Computed values

(100)-oriented tetragonal Sc5GeTe4 surface (space group I4/m), 13.7 Å thick by HSE03 → density of states within about 0.2 eV of the Fermi level 0.574 states/eV per atom
β-Si3N4 (space group P63/m), gold-for-silicon substitution (Au_Si), substituted fraction x = 1/18 by BEEF-vdW → net spin moment of the cell 0.999 μB, largest spin moment on one atom 0.263 μB
C15 CePt2, cobalt-for-platinum substitution (Co_Pt), substituted fraction x = 1/16 by DFT-PBEsol → substitution energy 1.0 eV
cubic BaSrPdAg (space group F-43m), cadmium-for-silver substitution (Cd_Ag), substituted fraction x = 1/8 by DFT-HSE06 → density of states within about 0.4 eV of the Fermi level 0.499 states/eV per atom
monoclinic HfSSe (space group C2/m), 2D form, 2 monolayers by r²SCAN+D3(BJ) → mean electron mass 0.38 electron masses
hexagonal La4Zn3Si5 (space group P-6m2) by DFT-r2SCAN → lattice constant a 4.191 Å, lattice constant c 17.55 Å
monoclinic Co3RuAg6Cu6 (space group Pm) by DFT-HSE06 (remark: doubtful: it includes the strain energy of another functional's geometry) → energy of mixing from Co2Ag3Cu3 and Ru2Ag3Cu3 in the R-3m structure -11.51 meV/atom
cubic TiCo2Ga (space group Fm-3m), scandium-for-titanium substitution (Sc_Ti), substituted fraction x = 1/8 by vdW-DF2 → density of states within about 0.4 eV of the Fermi level 0.572 states/eV per atom, spin polarisation near the Fermi level 43.24 %, net spin moment of the cell 6.934 μB, largest spin moment on one atom 0.521 μB
tetragonal ordered Cd0.25Hg0.75Te (space group I-42m) by DFT-r2SCAN → bulk modulus 40 GPa
tetragonal TiNb2WCo2 (space group I4mm) by optB88-vdW → density of states within about 0.4 eV of the Fermi level 1.125 states/eV per atom
cubic CaSiO3 perovskite (space group Pm-3m) by DFT-HSE06 → bulk modulus 244 GPa [observed: bulk modulus = 232 GPa (perovskite, X-ray diffraction compression)]
monoclinic Li2RaGeTeSe3 (space group Cm) by PET-MAD-S 1.6 (machine-learned potential) → energy of formation -1.2 eV per atom
trigonal SnPt4Se10 (space group P-3m1), sulfur-for-selenium substitution (S_Se) (site 5 of 5), 2.5% S-doped by GFN1-xTB (tight binding) (remark: doubtful: differences from other cells or methods may come from unequal k-meshes, smearings or other settings) → density of states within about 0.4 eV of the Fermi level 0.448 states/eV per atom
(110)-oriented orthorhombic ScCuSnS3 surface (space group Cmc21), 3.6 Å thick by TM → electron affinity 3.4 eV
Sc2MnRh3 (space group Cmmm), (010) surface, 13.1 Å film by HSEsol → theoretical band gap 0.0 eV
orthorhombic BaScCuSe3 (space group Cmcm) by DFT-PBEsol → energy of formation -1.5 eV per atom